{"formula": "Cu₅Zn", "sg": "P3̄m1", "case": "ε_biax = -2.4% in the (112̄0) plane", "xc": "GGA-PBE", "DOS near EF (about ±0.2 eV) [states/eV per atom]": 0.284}
{"formula": "VFeCoGe", "sg": "F4̄3m", "xc": "GGA-PBE", "DOS near EF (about ±0.2 eV) [states/eV per atom]": 0.504, "mean Fermi speed [10⁵ m/s]": 1.865, "DOS spin polarization near EF [%]": 80.71, "maximum local spin moment [Bohr magnetons]": 1.138}
{"formula": "La3AlC", "sg": "Pm-3m", "case": "+3.6% shear strain between [110] and [001]", "xc": "GGA-PBE", "DOS near EF (about ±0.2 eV) [states/eV per atom]": 0.790}
{"formula": "GaRu₂Al", "sg": "Fm3̄m", "xc": "LDA", "DOS near EF (about ±0.2 eV) [states/eV per atom]": 0.800, "mean Fermi speed [10⁵ m/s]": 5.157}
{"formula": "TaZr₂C₂N", "sg": "P3m1", "case": "constrained to the HfZr₂C₂N lattice", "xc": "GGA-PBE", "DOS near EF (about ±0.2 eV) [states/eV per atom]": 0.308}
{"formula": "NiGeSe₂", "sg": "P4mm", "xc": "r2SCAN+rVV10", "remark": "doubtful", "DOS near EF (about ±0.2 eV) [states/eV per atom]": 0.269}
{"formula": "WCo", "sg": "R3̄m", "xc": "GGA-PBEsol", "DOS near EF (about ±0.2 eV) [states/eV per atom]": 1.084, "mean Fermi speed [10⁵ m/s]": 4.275, "DOS spin polarization near EF [%]": -10.80, "maximum local spin moment [Bohr magnetons]": 0.511}
{"formula": "IrCu₂Al₃", "sg": "Fmm2", "xc": "revPBE", "DOS near EF (about ±0.2 eV) [states/eV per atom]": 0.346}
{"formula": "WPb₂", "sg": "P6₂22", "case": "ε_biax = +2% in the (0001) plane", "xc": "GGA-PBEsol", "DOS near EF (about ±0.2 eV) [states/eV per atom]": 0.678, "E_strained − E_unstrained [meV/atom]": 7.474, "⟨σ∥⟩ (tension positive) [GPa]": 2.513}
{"formula": "TiNb₂TaC₄", "sg": "P2/m", "case": "ε_biax = +2.4% in the (100) plane", "xc": "LDA", "DOS near EF (about ±0.2 eV) [states/eV per atom]": 0.357}
{"formula": "W₃Re", "sg": "Immm", "case": "+1.6% [010] uniaxial strain", "xc": "SCAN", "DOS near EF (about ±0.2 eV) [states/eV per atom]": 0.591, "mean Fermi speed [10⁵ m/s]": 6.676}
{"formula": "SiC", "sg": "Amm2", "xc": "GGA-PBE", "DOS near EF (about ±0.2 eV) [states/eV per atom]": 0.264}
{"formula": "Ti₂SiO", "sg": "Cmmm", "xc": "TPSS", "DOS near EF (about ±0.2 eV) [states/eV per atom]": 0.337, "mean Fermi speed [10⁵ m/s]": 3.506}
{"formula": "Ti₃P₂S₃", "sg": "P6̄2m", "xc": "GGA-PBE", "DOS near EF (about ±0.2 eV) [states/eV per atom]": 0.292}
{"formula": "Ti₂TaWRu₄", "sg": "P4/mmm", "xc": "TPSS", "DOS near EF (about ±0.2 eV) [states/eV per atom]": 1.197}
{"formula": "Ga₅PSb₄", "sg": "P4/mmm", "xc": "SCAN", "remark": "doubtful", "DOS near EF (about ±0.2 eV) [states/eV per atom]": 0.455}